Simulation summary

In experiments on NiSi2 (Fm-3m), the formation enthalpy is -20.7 kcal/mol, or -0.299 eV/atom (CaF2 type). With SevenNet-l3i5 (machine-learned potential), we obtain for CaF2-type nickel disilicide a formation enthalpy of -0.36 eV per atom.
With rSCAN, we obtain for Zr3TiO6Te2 [Pm] (remark: doubtful: it includes the strain energy of another functional's geometry) a formation enthalpy of -2.81 eV per atom.
With r²SCAN, we obtain for Sc3YBN5 [No. 160] a formation enthalpy of -1.28 eV per atom.
Calculations on GeZr2O6 [No. 5] with MACE-MPA-0+D3(BJ) (machine-learned potential) yield a formation enthalpy of -2.81 eV per atom.
With PET-OMat-S (machine-learned potential), we obtain for Ge4SnC3 [P3m1] a formation enthalpy of 0.65 eV per atom.
Calculations on Zr3SiO8 [No. 38] with SevenNet-l3i5 (machine-learned potential) yield a formation enthalpy of -2.95 eV per atom.
Calculations on Fe6AgSn4 [No. 166] with WC (remark: doubtful: it includes the strain energy of another functional's geometry) yield a formation enthalpy of 0.11 eV per atom.
With GGA-PBE, we obtain for HgFeAl4Se8 [No. 216] (remark: doubtful: it includes the strain energy of another functional's geometry) a formation enthalpy of -0.70 eV per atom.
Calculations on ordered TiSi0.75Ge0.25 [No. 69] with GGA-PBE (remark: doubtful: it includes the strain energy of another functional's geometry) yield a formation enthalpy of -0.50 eV per atom.
Calculations on In6N5P [P3m1] with PBE+D3(BJ) yield a formation enthalpy of 0.07 eV per atom.
With GGA-PBEsol, we obtain for Sn2S3Te [R-3m] a formation enthalpy of -0.32 eV per atom.
Calculations on VGeGa [No. 43] with AM05 yield a formation enthalpy of -0.25 eV per atom.